Computed values

bare (111) face of copper, RuO4 adsorbed on a full inhibitor layer of acetylacetone (enol) (bound by Hacac → C5H7O2* + ½ H2; 2.7 per nm²), less one molecule per cell,, surface cell area 1.48 nm²; r²SCAN+rVV10 (remark: the inhibitors move aside, over an unknown barrier); nearest-neighbour distance from the molecule's O to surface Cu 1.97 Å; height of the precursor's Ru relative to the undisturbed layer's topmost non-H atom -1.1 Å; net Bader charge of the adsorbed molecule -2.13 e